## amorphous Si3N4 with surface densities of 4.3 NH2 and 4.3 NH per nm², reaction [C2H3O2]* + Hf(MeCp)2Me(OMe) → Me* + [C2H3O2]Hf(MeCp)2(OMe) (Hf(MeCp)2Me(OMe) = methoxo(methyl)bis(methylcyclopentadienyl)hafnium) at a full inhibitor layer of acetic acid (bound by AcOH + NH2* → C2H3O2* + NH3; 4.3 per nm²), less one molecule per cell,, supercell area of 1.16 nm²
rev-vdW-DF2//r²SCAN+rVV10 results
remark: not checked against measurements; an unconfirmed saddle; its edge-sharing tetrahedra may be unusually reactive; one patch of a glass that a learned potential made; the slab has a lower form
transition-state energy (relative to the separated reactants): 1.31 eV
activation barrier (from the adsorbed state): 2.26 eV

## Ru (0001), bare, reaction Ti(NMe2)4 → C8H23N4Ti* + H* (by C-H scission; Ti(NMe2)4 = tetrakis(dimethylamido)titanium) at a full inhibitor layer of (dimethylamino)trimethylsilane (bound by SiMe3(NMe2) → SiC5H14N* + ½ H2; 1.9 per nm²), less one molecule per cell,, supercell area of 1.57 nm²
optB88-vdW//r²SCAN+rVV10 results
remark: not checked against measurements; an unconfirmed saddle; the inhibitors move aside, over an unknown barrier
transition-state energy (relative to the separated reactants): -1.77 eV
shift of the transition-state energy by the inhibitor (inhibited less uninhibited surface, each at its best site): 0.76 eV

## amorphous Al2O3 with 7.2×10¹⁴ OH/cm², reaction Mo(C6H6)2 → Mo(C6H6)* + C6H6 at a full inhibitor layer of aniline (bound by aniline + OH* → C6H6N* + H2O; 4.5 per nm²), less one molecule per cell,, supercell area of 1.11 nm²
rev-vdW-DF2//r²SCAN+rVV10 results
remark: not checked against measurements; a structure isn't fully relaxed; from a constrained structure, not a true saddle; one patch of a glass that a learned potential made; the constraint may raise the top; the slab has a lower form
transition-state energy (relative to the separated reactants): 4.56 eV
shift of the transition-state energy by the inhibitor (inhibited less uninhibited surface, each at its best site): 3.49 eV

## amorphous SiO2 with 4.1 OH per nm², reaction O-H* + CoCp2 → O-Co(C5H5)* + CpH (CoCp2 = bis(cyclopentadienyl)cobalt) at a full inhibitor layer of (dimethylamino)trimethylsilane (bound by SiMe3(NMe2) + H* → SiC3H9* + C2H7N; 2.8 per nm²), less one molecule per cell,, 1.45 nm² cell
r²SCAN+rVV10 results
remark: not checked against measurements; one patch of a glass that a learned potential made; the slab has a lower form
transition-state energy (relative to the separated reactants): 0.81 eV
activation barrier (from the adsorbed state): 1.53 eV
shift of the transition-state energy by the inhibitor (inhibited less uninhibited surface, each at its best site): 0.79 eV
reaction energy (from the separated reactants to the adsorbed products): 0.13 eV
reaction energy (from the separated reactants to the separated products): 1.16 eV

## amorphous HfO2 with 6.7×10¹⁴ OH/cm², reaction O-[C6H15Si]* + HfCp(NMe2)3 → O-Hf(C5H5)(NMe2)2* + [C6H15Si]NMe2 (HfCp(NMe2)3 = (cyclopentadienyl)tris(dimethylamido)hafnium) at a full inhibitor layer of butyl(dimethylamino)dimethylsilane (bound by SiMe2(nBu)(NMe2) + H* → SiC6H15* + C2H7N; 2.5 per nm²), less one molecule per cell,, supercell area of 1.19 nm²
HSE06-D3(BJ)//r²SCAN+rVV10 results
remark: not checked against measurements; from a constrained structure, not a true saddle; one patch of a glass that a learned potential made
transition-state energy (relative to the separated reactants): 2.79 eV
activation barrier (from the adsorbed state): 3.82 eV

## bare Cu(111), reaction [C2H5O]* + Ru(EtCp)2 → EtCp* + [C2H5O]Ru(EtCp) (Ru(EtCp)2 = bis(ethylcyclopentadienyl)ruthenium) at a full inhibitor layer of ethanol (bound by EtOH → C2H5O* + ½ H2; 4.7 per nm²), 1.48 nm² cell
optB88-vdW//r²SCAN+rVV10 results
remark: not checked against measurements; from a constrained structure, not a true saddle
transition-state energy (relative to the separated reactants): 1.44 eV
activation barrier (from the adsorbed state): 2.19 eV

## W (110), bare, reaction MoCl5 → MoCl4* + Cl* at a full inhibitor layer of trimethoxy(phenyl)silane (bound by SiPh(OMe)3 → SiC9H13O3* + ½ H2; 1.3 per nm²), less one molecule per cell,, supercell area of 1.48 nm²
r²SCAN+rVV10 results
remark: not checked against measurements; an unconfirmed saddle
transition-state energy (relative to the separated reactants): -6.76 eV
activation barrier (from the adsorbed state): 0.14 eV
shift of the transition-state energy by the inhibitor (inhibited less uninhibited surface, each at its best site): 0.00 eV